Within DFT-HSE06, indium-doped wurtzite Al$_{0.67}$Sc$_{0.33}$N (8.33% of cation sites) (zero external stress, random alloy modelled by one Al$_{28}$Sc$_{16}$In$_4$N$_{48}$ SQS) (remark: the same calculation in r2SCAN+rVV10 missed its lab check) is found to have an optical permittivity perpendicular to c of 4.88 and an optical permittivity along c of 5.11. the aqueous cleavage of the Si-N bond of Si(OH)3-N(CH3)2 (a cluster model of SiCN) by acid hydrolysis with H3O⁺ (3 further explicit waters, etchant at 1 mol/L, associative path) was studied in PBE0-D3(BJ)/SMD//B3LYP-D4 (remark: this method missed its lab check; the change with temperature is unreliable; ωB97M-V's Si-N barriers are far below those from measured etch rates), where its log10 of the Eyring rate per bond in s⁻¹ (80 °C, 1 mol/L of etchant) equals 8.1 and its log10 of the Eyring rate per bond in s⁻¹ (160 °C, 1 mol/L of etchant) equals 9.1. NH$_2$⁻ formation from InF(NH$_2$)$_2$ by gas-phase DEA with loss of neutral InF(NH$_2$) was studied in B2GP-PLYP-D3(BJ)//ωB97X-D3(BJ) (remark: not checked against measurements), where its thermochemical threshold energy at 0 K equals 2.29 eV. Sn substitutional at the Ga site of freestanding single-layer GaTe was studied in dielectric-dependent range-separated hybrid r2SCAN (remark: such values missed their lab check), where its transition level above valence band (+1/0) equals 1.71 eV, its transition level below conduction band (+1/0) equals 1.12 eV, its transition level relative to the vacuum level (+1/0) equals -4.37 eV, its transition level above valence band (0/-1) equals 2.19 eV, its transition level below conduction band (0/-1) equals 0.64 eV and its transition level relative to the vacuum level (0/-1) equals -3.89 eV. S at the Σ13 (510)[001] symmetric tilt grain boundary in fcc Cu (one solute atom per 0.98 nm²) was studied in DFT-r2SCAN (remark: only its sign was checked against measurements), where its Rice-Wang change in the work of separation per solute atom (negative if embrittling) (solute at its most stable site on either fracture surface) equals -1.70 eV and its change in the work of separation per area (solute at its most stable site on either fracture surface) equals -0.28 J/m². Si-terminated PtSi(011) with adsorbed cyclo[C(CH$_3$)CH$_2$CH$_2$CH$_2$CH] (axes b < a < c) was studied in rev-vdW-DF2 (remark: this method missed its lab check on binding energies), where its harmonic free energy of adsorption at 10 Pa (200 °C) equals -0.35 eV, its harmonic free energy of adsorption at 10 Pa (300 °C) equals -0.06 eV and its harmonic free energy of adsorption at 10 Pa (400 °C) equals 0.23 eV. The reaction P=O + NH3 → P(NH2)-OH of one molecule with one P=O bond in borophosphosilicate glass with three B and two P to 14 Si (modelled as Si28B6P4O75) (at one 1.46 Å bond picked for a low product, with the attacked P bonded to 4 O, and the double bond's O to 1 P) was studied in r2SCAN+rVV10 (remark: not checked against measurements; the glass is a bond-switching model; other bonds change too), where its energy of the molecule beside the bond before it reacts (relative to the free gas and the empty glass) equals -1.47 eV. Interstitial Zn in As2Se3 in C2/m was studied in r2SCAN+rVV10, where its distance from the Zn atom to its nearest neighbour, Se (charge +2) equals 2.62 Å and its distance from the Zn atom to its nearest neighbour, As (charge 0) equals 2.40 Å. TiZrAs in I4/mmm, No. 139 (r2SCAN-relaxed structure) was studied in DFT-HSE06, where its product ρλ of resistivity and mean free path (constant mean free path, along a) equals 12.5 ×10⁻¹⁶ Ω m², its product ρλ of resistivity and mean free path (constant mean free path, along c) equals 41.9 ×10⁻¹⁶ Ω m² and its product ρλ of resistivity and mean free path (constant mean free path, from the conductivity's mean over directions) equals 16.3 ×10⁻¹⁶ Ω m². A Zn atom (bonded to 3 O; to 4 O without the defect; 1.51 Å from the defect) at an O vacancy (charge 0; the missing O was bonded to 1 Ga and 3 Zn; nearest metals Zn at 1.5 Å, Zn at 1.6 Å, Zn at 1.6 Å, Ga at 2.7 Å and In at 3.5 Å) in amorphous In-Ga-Zn oxide (In:Ga:Zn = 1:2:1) was studied in HSE06 on r2SCAN geometries (remark: such values missed their lab check; a learned potential made the glass; the sign means little, as η is near 1), where its quadrupole coupling C_Q of ⁶⁷Zn equals 22.2 MHz. Within rev-vdW-DF2, SiHOCH(CH$_3$)$_2$ adsorbed on C49 TiSi$_2$(021) with Si termination (a < c < b setting) (remark: the surface itself rearranges) is found to have a net Bader charge on the adsorbate of -0.22 e, a work function change on adsorption (one adsorbate per 1.36 nm²) of -0.57 eV and a highest harmonic wavenumber of the adsorbate of 3019 cm-1. Within DFT-r2SCAN, Cu substituting for Hf ($\mathrm{Cu_{Hf}}$) in monoclinic hafnium oxide in P2$_1$/c, No. 14 (M$_{tot}$ = 2 μ_B at q = -1, M$_{tot}$ = 1 μ_B at q = -2, metastable state at q = -1) (remark: one vibration describes it poorly; from an extrapolated curve; such barriers missed their lab check, and real ones can be far lower) is found to have a Marcus capture barrier (electron capture at charge -1) of 0.86 eV.